crystal	space group	system	theory	remark	result
the reaction MoO((CH3)3CN)* → MoO* + (CH3)3CN* on Mo(111)	-	-	harmonic transition-state theory on rev-vdW-DF2	this method missed its lab check on barriers	log10(kf/s⁻¹) at 200 °C 0.1; log10(kf/s⁻¹) at 300 °C 2.4; log10(kf/s⁻¹) at 400 °C 3.9; common logarithm of the rate constant of the back reaction in s⁻¹ per site, at 300 °C and unit coverages 8.0
gas-phase reaction MoCl5 + cyclo[OSiH2OSiH2] → Mo(OSiH2OSiH2Cl)Cl4	-	second reactant: a molecular model of a siloxane ring of two Si; surface modeled: silica	ωB97M-V//ωB97X-D3(BJ)	not checked against measurements	enthalpy of the doublet transition state relative to the separated reactants at 298 K -42.1 kJ mol⁻¹
SiH4 on 1 ML H-capped Si(111) (one H atop each top Si)	-	coverage 0.87 per nm², intact	RPA+rSE@PBEsol//r²SCAN+rVV10	not checked against measurements	adsorption energy E_ads (negative = exothermic) -0.13 eV
CuS2	Pnnm	r2SCAN structure, axes c < a < b	GGA-PBEsol	-	ballistic conductance per unit area across the (111) plane 0.621 ×10¹⁵ S/m²
Ru(0001), with a quarter layer of O in hcp hollows (2×2)	-	C atom (bonded to 3 H and Ga; C-Ga 1.97 Å; one of 2 alike) of intact adsorbed GaMe3, coverage 0.99 per nm²	RPBE ΔSCF on r²SCAN+rVV10 geometries	its lab check passed, but had no case like this; at best metastable, as a reacted form is lower	Fermi-referenced C 1s XPS binding energy calibrated to a single measured peak 282.95 eV
Σ53 (6-41)[11-2] symmetric tilt grain boundary in fcc Ir	-	-	r²SCAN + Landauer transport	this method missed its lab check; may not be converged	resistance-area product 0.546 fΩ m²; ⟨R⟩, average electron reflection probability 52.6 %; areal Landauer conductance 0.9629 ×10¹⁵ S/m²
dissociation of adsorbed CCHCHCHC into adsorbed CCHCHCC and H on the Al/Ir-terminated IrAl(110) surface	-	-	rev-vdW-DF2	this method missed its lab check	intrinsic activation energy of the surface step, from the adsorbed reactant 1.93 eV
homogeneous gas-phase ligand metathesis WCl5 + SiH3N(CH3)2 → W(N(CH3)2)Cl4 + SiH3Cl	-	-	ωB97M-V//ωB97X-D3(BJ)	not checked against measurements; strong spin-orbit coupling is left out	enthalpy of the doublet transition state relative to the separated reactants at 298 K -7.6 kJ mol⁻¹